Calculated properties

We ran DFT (r2SCAN) on BiSnCu$_2$(10$\bar{1}$0) surface [P$\bar{3}$m1] (11.0 Å thick film) and found that its mean nearest-neighbour distance is 2.592 Å, its extent of the slab's atomic coordinates along the surface normal is 9.827 Å and its min. internuclear distance is 2.443 Å.
We ran DFT-PBEsol on a (001) film of Sn$_2$Cu (ca. 12 Å thick, outermost tin exchanged for antimony) and found that its mean nearest-neighbour distance is 2.650 Å, its vertical height h between the lowest and highest atoms is 9.844 Å and its distance from a substituted site to the nearest host atom in the film is 2.613 Å.
We ran DFT (r2SCAN) on AlGa$_2$Rh$_4$Y(10$\bar{1}$0) surface [R$\bar{3}$m] (5.0 Å thick film) and found that its mean nearest-neighbour distance is 2.506 Å, its extent of the slab's atomic coordinates along the surface normal is 4.480 Å and its min. internuclear distance is 2.399 Å.
We ran DFT (r2SCAN) on the (101) surface of Nb4NiAs [P4/mcc] (5.8 Å film) and found that its mean nearest-neighbour distance is 2.541 Å, its extent of the slab's atomic coordinates along the surface normal is 4.769 Å and its min. internuclear distance is 2.381 Å.
When BiCa(110) surface [P4/mmm] (5.2 Å thick film) is calculated with DFT (r2SCAN), the mean nearest-neighbour distance is 3.435 Å, the extent of the slab's atomic coordinates along the surface normal is 2.936 Å and the min. internuclear distance is 3.435 Å.
We ran DFT (r2SCAN) on VTa$_2$C$_2$(11$\bar{2}$0) surface [R$\bar{3}$m] (4.6 Å thick film) and found that its mean nearest-neighbour distance is 2.029 Å, its extent of the slab's atomic coordinates along the surface normal is 3.054 Å and its min. internuclear distance is 1.977 Å.
When the (001) surface of BaIr4Si4 [I4/m] (6.1 Å film) is calculated with DFT (r2SCAN), the mean nearest-neighbour distance is 2.446 Å, the extent of the slab's atomic coordinates along the surface normal is 4.478 Å and the min. internuclear distance is 2.300 Å.
When the (11-20) surface of BeHgZn2S4 [R3m] (3.8 Å film) is calculated with hybrid DFT (HSE06), the mean nearest-neighbour distance is 2.196 Å, the extent of the slab's atomic coordinates along the surface normal is 2.702 Å and the min. internuclear distance is 2.002 Å.
We ran DFT (r2SCAN) on Sn$_5$Mo(100) surface [I4/mcm] (3.6 Å thick film) and found that its mean nearest-neighbour distance is 2.773 Å, its extent of the slab's atomic coordinates along the surface normal is 2.026 Å and its min. internuclear distance is 2.763 Å.
We ran DFT (r2SCAN) on the (010) surface of Y2IrGe [P21/m] (8.2 Å film) and found that its mean nearest-neighbour distance is 2.671 Å, its extent of the slab's atomic coordinates along the surface normal is 6.357 Å and its min. internuclear distance is 2.480 Å.
We ran HSE06+D3 on a sheet of HgTeSe$_2$ [C2/m] (1 ML) and found that its mean nearest-neighbour distance is 2.548 Å, its vertical height h between the lowest and highest atoms is 2.936 Å, its a-axis length is 3.965 Å and its cell parameter along the b axis is 6.682 Å.
We ran DFT (r2SCAN) on the (001) surface of LaRhSi [P213] (6.3 Å film) and found that its mean nearest-neighbour distance is 2.467 Å, its extent of the slab's atomic coordinates along the surface normal is 5.216 Å and its min. internuclear distance is 2.267 Å.